First-principles data

Crystal, Symmetry, System, Method, Remark, Result
MgCuTe2, "Amm2, No. 38", -, DFT (PBEsol), -, theoretical density 6.045 g/cm³; mean nearest-neighbour distance 2.737 Å; a-axis length 5.087 Å; lattice parameter b 5.452 Å; cell length c 6.795 Å; mean distance between the copper site and the 7 closest atoms 2.846 Å
Mg3Y3AuSi2, "P-62m, No. 189", -, DFT (r2SCAN), -, mean density of states in a window of roughly ±0.2 eV centred on E_F 0.243 states/eV per atom
Mo2Ru3Ni, "P3m1, No. 156", [11-20]–[1-100] shear strain: +1.5%, DFT (PBEsol), without LO-TO splitting, highest optical phonon frequency at Γ 257 1/cm
PtIr, "Pmmn, No. 59", -, DFT (r2SCAN), -, V/N 14.8 Å³/atom